First-principles data

r2SCAN+SOC predicts that a neutral Au-on-Ca antisite in CaMg2Au2 in P4/mmm (30-atom cell) (remark: doubtful: the cell's symmetry or starting geometry may have kept it from a lower structure) has an electronic DOS in a window of about ±0.4 eV centered on the Fermi energy of 0.399 states/eV per atom.
LDA gives Ti2Pt3Ni3 in Pmmm an electronic DOS in a window of about ±0.4 eV centered on the Fermi energy of 0.612 states/eV per atom.
r2SCAN+SOC predicts that V_Mg[0] in cubic Ga₂Mg in Fd-3m, No. 227 (48 atoms/cell) (remark: doubtful) has an electronic DOS in a window of about ±0.4 eV centered on the Fermi energy of 0.411 states/eV per atom.
HSE06 predicts that tetragonal Sn₃Sr₂Zn₅ in P4mm, No. 99 has an electronic DOS in a window of about ±0.4 eV centered on the Fermi energy of 0.227 states/eV per atom.